[PBEsol+DMFT] ZrTiIr6 (#225), superlattice with 1/1 periodicity: highest long-lived on-site d-electron moment in the paramagnetic (PM) phase = 0.021 μB, max. d-shell μ_inst = 1.562 μB, quasiparticle mass renormalisation = 1.008